DFT results

1. Y2ScPd9 in P4/mmm, No. 123: r²SCAN field gradient Vzz (Y) 0.00 ×10²¹ V/m², field gradient Vzz (Sc) -0.13 ×10²¹ V/m², field gradient's asymmetry (Sc) 0.00, quadrupole coupling size (Sc) 0.708 MHz, highest NQR line (Sc) 0.152 MHz
2. Ce2PdCuSb4 in P-4m2: r²SCAN+rVV10 field gradient Vzz (Pd) 0.40 ×10²¹ V/m², field gradient's asymmetry (Pd) 0.03, quadrupole coupling size (Pd) 6.40 MHz, highest NQR line (Pd) 1.92 MHz, field gradient Vzz (Cu) 0.82 ×10²¹ V/m², field gradient's asymmetry (Cu) 0.02
3. Y2Pt2Ag in P4/mbm: r²SCAN field gradient Vzz (Y) 5.94 ×10²¹ V/m², field gradient's asymmetry (Y) 0.31, field gradient Vzz (Ag) 11.0 ×10²¹ V/m², field gradient's asymmetry (Ag) 0.00
4. KTl2UCl8 in P2/m, No. 10: r²SCAN+rVV10 field gradient Vzz (K) -2.29 ×10²¹ V/m², field gradient's asymmetry (K) 0.21, quadrupole coupling size (K) 3.33 MHz, highest NQR line (K) 1.68 MHz, field gradient Vzz (Tl) 22.2 ×10²¹ V/m², field gradient's asymmetry (Tl) 0.50